A (1 0 0) slab of tetragonal In2CuAgSe4 in I-42m, No. 121 (d_slab = 11.8 Å) was studied in HSE06 (remark: doubtful: it includes the strain energy of another functional's geometry), where its surface formation energy equals 0.77 J m-2.

Within PET-MAD-S 1.6 (machine-learned potential), tetragonal SnGeSi5C in I-4, No. 82 is found to have a θD^el of 508.6 K.